Computed values

1. clean Si(001)-2x1, reaction PH2C(CH3)3(g) → PHC(CH3)3* + H* (dissociative adsorption) at neighbouring atoms of two dimers in one row (bare Si and bare Si), 2.36 nm² cell: r2SCAN+rVV10 ZPE contribution to the surface reaction barrier E<sub>a</sub>, referenced to the adsorbed reactant -0.12 eV, zero-point correction to E<sub>TS</sub>, with the separated reactants as the zero of energy -0.08 eV, ZPE contribution to the adsorption energy of the precursor state before reaction 0.04 eV
2. amorphous SiO2 with 4.1 OH per nm², reaction O-H* + (O)2WCl3* → (O)3WCl2* + HCl (later ligand exchange; following O-H* + WCl5 → O-WCl4* + HCl and then O-H* + O-WCl4* → (O)2WCl3* + HCl; the grafted W is bonded to two O of the surface), 1.45 nm² cell: r2SCAN+rVV10 (remark: one patch of a glass that a learned potential made) zero-point vibrational energy correction to the barrier height -0.14 eV